When the (1 1 0) surface of Co₃Mn (Pmmm) (4.0 Å thick film) is calculated with DFT-PBE (remark: doubtful: the cells may differ in a second way, such as a distortion that only some of them made, so their differences needn't come from the stated change), the density of states within about 0.2 eV of the Fermi level is 1.054 states/eV per atom, the spin polarisation near the Fermi level is -67.80 % and the largest spin moment on one atom is 3.694 μB. When the (112̄0) surface of Mo₂Nb₃Ta (P3̄m1) (6.8 Å thick film) is calculated with DFT-PBE, the density of states within about 0.2 eV of the Fermi level is 1.012 states/eV per atom.